Calculated properties

Q: What does PBEsol give for MgZnSe$_{2}$ (space group P3m1) (+0.8% biaxial strain in the (0001) plane)?
A: The (0001) out-of-plane strain is -0.624 %.

Task: estimate the PBE result for wurtzite InAs (space group P6$_{3}$mc) (+3% biaxial strain in the (0001) plane).
Answer: (0001) out-of-plane strain -1.509 %

Q: What does PBE+D3(BJ) give for WSSe (space group P$\bar{6}$m2) (-0.8% biaxial strain in the (0001) plane)?
A: The (0001) out-of-plane strain is 0.297 %.

Q: What does PBEsol give for Cu$_{3}$Ge (space group P$\bar{6}$m2) (-0.75% biaxial strain in the (0001) plane)?
A: The (0001) out-of-plane strain is 0.581 %.

Q: What does PBE give for wurtzite ZnTe (space group P6$_{3}$mc) (+0.8% biaxial strain in the (0001) plane)?
A: The (0001) out-of-plane strain is -0.395 %.

Task: estimate the PBE+D3(BJ) result for trigonal Te (space group P3121) (-1.5% biaxial strain in the (0001) plane).
Answer: (0001) out-of-plane strain 1.188 %

Task: estimate the PBEsol result for InGaN$_{2}$ (space group P3m1) (+3% biaxial strain in the (0001) plane).
Answer: (0001) out-of-plane strain -1.834 %

Q: What does PBE give for Ta$_{4}$VC$_{5}$ (space group R$\bar{3}$m) (+2% biaxial strain in the (0001) plane)?
A: The (0001) out-of-plane strain is -1.512 %.

Task: estimate the PBEsol result for CdI2-type RhTe$_{2}$ (-1.2% biaxial strain in the (0001) plane).
Answer: (0001) out-of-plane strain 1.399 %

Q: What does PBE give for Ti$_{2}$NbN$_{3}$ (space group P$\bar{3}$m1) (-0.5% biaxial strain in the (0001) plane)?
A: The (0001) out-of-plane strain is 0.431 %.

Task: estimate the PBE result for MgZn2O3 (space group P3m1) (+3% biaxial strain in the (0001) plane).
Answer: (0001) out-of-plane strain -3.290 %

Q: What does PBE give for hexagonal CrTe (+2% biaxial strain in the (0001) plane) (remark: not the ground state)?
A: The (0001) out-of-plane strain is -2.458 %.

Task: estimate the PBEsol result for ε-TaN (space group P$\bar{6}$2m) (-2% biaxial strain in the (0001) plane).
Answer: (0001) out-of-plane strain 1.088 %

Q: What does PBEsol give for PbSbAsO$_{6}$ (space group P$\bar{3}$1c) (+2.4% biaxial strain in the (0001) plane)?
A: The (0001) out-of-plane strain is -2.501 %.

Q: What does PBE give for In$_{2}$PSb (space group R3m) (-2% biaxial strain in the (0001) plane)?
A: The (0001) out-of-plane strain is 1.147 %.

Task: estimate the PBEsol result for MoN (space group P6$_{3}$/mmc) (-2% biaxial strain in the (0001) plane).
Answer: (0001) out-of-plane strain 1.074 %

Q: What does PBEsol give for CdZn3S4 (space group P3m1) (-1.5% biaxial strain in the (0001) plane)?
A: The (0001) out-of-plane strain is 1.044 %.

Task: estimate the PBE result for Mg$_{5}$In (space group P$\bar{6}$2m) (+2.4% biaxial strain in the (0001) plane).
Answer: (0001) out-of-plane strain -1.805 %

Task: estimate the PBEsol result for layered LiNiO$_{2}$ (+1.2% biaxial strain in the (0001) plane).
Answer: (0001) out-of-plane strain -0.841 %

Q: What does PBEsol give for Sc$_{4}$InN$_{5}$ (space group R$\bar{3}$m) (-1.6% biaxial strain in the (0001) plane)?
A: The (0001) out-of-plane strain is 0.794 %.

Task: estimate the PBE result for ScBiAl$_{2}$O$_{6}$ (space group R3) (+2% biaxial strain in the (0001) plane).
Answer: (0001) out-of-plane strain -1.128 %

Task: estimate the PBE+D3(BJ) result for 3R-GaSe (+1.6% biaxial strain in the (0001) plane).
Answer: (0001) out-of-plane strain -1.097 %

Task: estimate the PBE+D3(BJ) result for Sb$_{2}$Se$_{2}$Te (space group R$\bar{3}$m) (+3% biaxial strain in the (0001) plane).
Answer: (0001) out-of-plane strain -3.342 %

Q: What does PBEsol give for wurtzite GaN (space group P63mc) (-0.5% biaxial strain in the (0001) plane)?
A: The (0001) out-of-plane strain is 0.238 %.

Q: What does PBE give for CdZn$_{2}$S$_{3}$ (space group P3m1) (+2.4% biaxial strain in the (0001) plane)?
A: The (0001) out-of-plane strain is -1.536 %.

Q: What does PBE give for HfTi$_{6}$C$_{7}$ (space group R$\bar{3}$m) (-1.5% biaxial strain in the (0001) plane)?
A: The (0001) out-of-plane strain is 0.846 %.

Q: What does LDA give for GaAlNP (space group P3m1) (-3% biaxial strain in the (0001) plane)?
A: The (0001) out-of-plane strain is 1.970 %.

Q: What does rev-vdW-DF2 give for Ge2SbGaTe5 (space group P3m1) (-1% biaxial strain in the (0001) plane)?
A: The (0001) out-of-plane strain is 1.220 %.

Task: estimate the PBE result for rhombohedral BiFeO$_{3}$ (space group R3c) (+0.5% biaxial strain in the (0001) plane).
Answer: (0001) out-of-plane strain -0.361 %

Task: estimate the PBEsol result for CdZnSe$_{2}$ (space group P3m1) (+0.5% biaxial strain in the (0001) plane).
Answer: (0001) out-of-plane strain -0.361 %

Q: What does r²SCAN give for W$_{3}$Mo$_{5}$N$_{8}$ (space group P$\bar{3}$m1) (-1% biaxial strain in the (0001) plane)?
A: The (0001) out-of-plane strain is 0.556 %.

Q: What does rev-vdW-DF2 give for WMoTe$_{4}$ (space group P$\bar{6}$m2) (+3% biaxial strain in the (0001) plane)?
A: The (0001) out-of-plane strain is -1.537 %.